[binary-encounter-Bethe (BEB) theory on Hartree-Fock orbitals with an ωB97M-V threshold] gaseous Pt(CO)2(PF3), name: dicarbonyl(trifluorophosphine)platinum (remark: not checked against measurements; Hartree-Fock's electronic state may differ from DFT's): electron-impact TICS at 10 eV = 0.0852 Å², electron-impact TICS at 12 eV = 0.493 Å², electron-impact TICS at 15 eV = 1.58 Å², electron-impact TICS at 20 eV = 3.56 Å², electron-impact TICS at 30 eV = 8.20 Å², electron-impact TICS at 50 eV = 13.0 Å²
[binary-encounter-Bethe (BEB) theory on Hartree-Fock orbitals with an ωB97M-V threshold] gaseous MoBr(CO)2, name: bromodicarbonylmolybdenum (remark: not checked against measurements; Hartree-Fock's electronic state may differ from DFT's; a ground state's spin is unsure): electron-impact TICS at 10 eV = 0.152 Å², electron-impact TICS at 12 eV = 0.855 Å², electron-impact TICS at 15 eV = 2.62 Å², electron-impact TICS at 20 eV = 5.28 Å², electron-impact TICS at 30 eV = 9.37 Å², electron-impact TICS at 50 eV = 12.7 Å²